Calculations on C on Si's site next to a vacancy of Si in 4H-SiC in P63mc (4H polytype, charge -1, spin 3/2, on the hexagonal site of Si and the quasi-cubic site of Si, about Cs symmetry) with DD-PBE0 on HSE06 geometries yield a spin population summed over all C atoms of 2.83 electrons and a spin population summed over all Si atoms of 0.17 electrons.